TaNi$_4$Al$_5$ intermetallic (P4/mmm) by DFT-r2SCAN (remark: metallic, and in good metals electrons carry most of the heat) -> Wiedemann–Franz estimate of κ$_e$ at T = 300 K 58 W m-1 K-1, B/G 1.88, longitudinal speed of sound 6.45 km s⁻¹, v$_t$ 3.60 km s⁻¹, average sound speed v$_{avg}$ 4.01 km s⁻¹, θ$_{Debye}$ 512 K, minimum lattice thermal conductivity κ$_{min}$ 1.4 W m-1 K-1
C$_2$Nb$_4$SZn (P$\bar{6}$m2) by DFT-r2SCAN (remark: metallic, and in good metals electrons carry most of the heat) -> Wiedemann–Franz estimate of κ$_e$ at T = 300 K 13 W m-1 K-1, B/G 1.71, longitudinal speed of sound 6.61 km s⁻¹, v$_t$ 3.79 km s⁻¹, average sound speed v$_{avg}$ 4.21 km s⁻¹, θ$_{Debye}$ 518 K, minimum lattice thermal conductivity κ$_{min}$ 1.4 W m-1 K-1
Sc$_4$MgZn$_3$ intermetallic (R$\bar{3}$m) by DFT-r2SCAN (remark: metallic, and in good metals electrons carry most of the heat) -> Wiedemann–Franz estimate of κ$_e$ at T = 300 K 22 W m-1 K-1, B/G 1.65, longitudinal speed of sound 5.55 km s⁻¹, v$_t$ 3.21 km s⁻¹, average sound speed v$_{avg}$ 3.56 km s⁻¹, θ$_{Debye}$ 394 K, minimum lattice thermal conductivity κ$_{min}$ 0.92 W m-1 K-1
ZrRhPt (P63/mmc) by DFT-r2SCAN (remark: metallic, and in good metals electrons carry most of the heat) -> Wiedemann–Franz estimate of κ$_e$ at T = 300 K 19 W m-1 K-1, B/G 4.50, longitudinal speed of sound 4.57 km s⁻¹, v$_t$ 1.89 km s⁻¹, average sound speed v$_{avg}$ 2.14 km s⁻¹, θ$_{Debye}$ 250 K, minimum lattice thermal conductivity κ$_{min}$ 0.72 W m-1 K-1
zinc manganese selenide (ZnMn$_2$Se$_4$) (Fd$\bar{3}$m) by DFT-r2SCAN (remark: metallic, and in good metals electrons carry most of the heat) -> PBEsol Wiedemann-Franz electronic thermal conductivity κ$_{el}$ at 300 K 7.8 W m-1 K-1, B/G 3.69, longitudinal speed of sound 4.16 km s⁻¹, v$_t$ 1.85 km s⁻¹, average sound speed v$_{avg}$ 2.09 km s⁻¹, θ$_{Debye}$ 224 K, minimum lattice thermal conductivity κ$_{min}$ 0.56 W m-1 K-1
Sc$_2$Ru$_3$Sn intermetallic (Cmmm) by DFT-r2SCAN (remark: metallic, and in good metals electrons carry most of the heat) -> Wiedemann–Franz estimate of κ$_e$ at T = 300 K 64 W m-1 K-1, B/G 2.16, longitudinal speed of sound 5.62 km s⁻¹, v$_t$ 3.01 km s⁻¹, average sound speed v$_{avg}$ 3.36 km s⁻¹, θ$_{Debye}$ 395 K, minimum lattice thermal conductivity κ$_{min}$ 1.0 W m-1 K-1
yttrium scandium zirconium phosphide (Y$_2$ScZrP$_4$) (P2/m) by DFT-r2SCAN (remark: metallic, and in good metals electrons carry most of the heat) -> Wiedemann–Franz estimate of κ$_e$ at T = 300 K 43 W m-1 K-1, B/G 1.44, longitudinal speed of sound 6.80 km s⁻¹, v$_t$ 4.08 km s⁻¹, average sound speed v$_{avg}$ 4.52 km s⁻¹, θ$_{Debye}$ 491 K, minimum lattice thermal conductivity κ$_{min}$ 1.1 W m-1 K-1
MnIrZn$_2$ intermetallic (I4/mmm) by DFT-r2SCAN (remark: metallic, and in good metals electrons carry most of the heat) -> PBEsol Wiedemann-Franz electronic thermal conductivity κ$_{el}$ at 300 K 77 W m-1 K-1, B/G 2.54, longitudinal speed of sound 4.66 km s⁻¹, v$_t$ 2.37 km s⁻¹, average sound speed v$_{avg}$ 2.66 km s⁻¹, θ$_{Debye}$ 330 K, minimum lattice thermal conductivity κ$_{min}$ 0.91 W m-1 K-1
GeTeZr (P4/nmm) by DFT-r2SCAN (remark: metallic, and in good metals electrons carry most of the heat) -> Wiedemann–Franz estimate of κ$_e$ at T = 300 K 38 W m-1 K-1, B/G 1.15, longitudinal speed of sound 3.54 km s⁻¹, v$_t$ 2.24 km s⁻¹, average sound speed v$_{avg}$ 2.47 km s⁻¹, θ$_{Debye}$ 255 K, minimum lattice thermal conductivity κ$_{min}$ 0.54 W m-1 K-1
TaAu$_2$ intermetallic (I4/mmm) by DFT-r2SCAN (remark: metallic, and in good metals electrons carry most of the heat) -> Wiedemann–Franz estimate of κ$_e$ at T = 300 K 71 W m-1 K-1, B/G 3.32, longitudinal speed of sound 3.74 km s⁻¹, v$_t$ 1.73 km s⁻¹, average sound speed v$_{avg}$ 1.95 km s⁻¹, θ$_{Debye}$ 224 K, minimum lattice thermal conductivity κ$_{min}$ 0.60 W m-1 K-1
CsCl-type LuHg (Pm-3m) by DFT-r2SCAN (remark: metallic, and in good metals electrons carry most of the heat) -> Wiedemann–Franz estimate of κ$_e$ at T = 300 K 36 W m-1 K-1, B/G 2.42, longitudinal speed of sound 3.10 km s⁻¹, v$_t$ 1.60 km s⁻¹, average sound speed v$_{avg}$ 1.79 km s⁻¹, θ$_{Debye}$ 186 K, minimum lattice thermal conductivity κ$_{min}$ 0.43 W m-1 K-1
ScMgAu$_2$ intermetallic (Fm$\bar{3}$m) by DFT-r2SCAN (remark: metallic, and in good metals electrons carry most of the heat) -> Wiedemann–Franz estimate of κ$_e$ at T = 300 K 58 W m-1 K-1, B/G 2.77, longitudinal speed of sound 3.88 km s⁻¹, v$_t$ 1.91 km s⁻¹, average sound speed v$_{avg}$ 2.15 km s⁻¹, θ$_{Debye}$ 243 K, minimum lattice thermal conductivity κ$_{min}$ 0.62 W m-1 K-1
SrCoB (P4/nmm) by r²SCAN+rVV10 (remark: metallic, and in good metals electrons carry most of the heat) -> Wiedemann–Franz estimate of the electron thermal conductivity in r2SCAN at 300 K 39 W m-1 K-1, B/G 1.87, longitudinal speed of sound 4.70 km s⁻¹, v$_t$ 2.63 km s⁻¹, average sound speed v$_{avg}$ 2.92 km s⁻¹, θ$_{Debye}$ 325 K, minimum lattice thermal conductivity κ$_{min}$ 0.77 W m-1 K-1
L12 Cu$_3$Pd (Pm$\bar{3}$m) by DFT-r2SCAN (remark: metallic, and in good metals electrons carry most of the heat) -> Wiedemann–Franz estimate of κ$_e$ at T = 300 K 270 W m-1 K-1, B/G 3.23, longitudinal speed of sound 4.89 km s⁻¹, v$_t$ 2.29 km s⁻¹, average sound speed v$_{avg}$ 2.58 km s⁻¹, θ$_{Debye}$ 332 K, minimum lattice thermal conductivity κ$_{min}$ 0.98 W m-1 K-1 [observed: Cu3Pd (disordered fcc (A1), Fm-3m): Debye temperature 323 K (calorimetric)]
LuSi (Cmcm) by DFT-r2SCAN (remark: metallic, and in good metals electrons carry most of the heat) -> Wiedemann–Franz estimate of κ$_e$ at T = 300 K 38 W m-1 K-1, B/G 1.37, longitudinal speed of sound 4.87 km s⁻¹, v$_t$ 2.96 km s⁻¹, average sound speed v$_{avg}$ 3.27 km s⁻¹, θ$_{Debye}$ 360 K, minimum lattice thermal conductivity κ$_{min}$ 0.82 W m-1 K-1
C14 SrMg2 (P63/mmc) by DFT-r2SCAN (remark: metallic, and in good metals electrons carry most of the heat) -> Wiedemann–Franz estimate of κ$_e$ at T = 300 K 32 W m-1 K-1, B/G 1.54, longitudinal speed of sound 4.60 km s⁻¹, v$_t$ 2.71 km s⁻¹, average sound speed v$_{avg}$ 3.00 km s⁻¹, θ$_{Debye}$ 283 K, minimum lattice thermal conductivity κ$_{min}$ 0.56 W m-1 K-1